* ZrO2, (100) film, about 8 Å thick, with Se for the outermost O: DFT-PBEsol ionization potential (IP) 6.41 eV
* CuPt-ordered GaP0.5As0.5, (11-20) facet, 7.8 Å thick film: HSE06@PBE ionization potential (IP) 5.49 eV
* In2O3 (C2/m, no. 12), (1 1 0) facet, 12.7 Å thick film: rev-vdW-DF2 ionization potential (IP) 6.28 eV; vs experiment: In2O3 (Ia-3): ionisation energy = 8.15 eV
* Rb4PdPtC4 (C2/m, no. 12), (0 1 0) facet, 5.3 Å thick film: HSE06@PBE ionization potential (IP) 2.13 eV